Calculated properties

DFT (PBEsol) run on Ni4Zr2HfGe4 (Immm, no. 71) finished: Debye temperature (elastic) = 436.6 K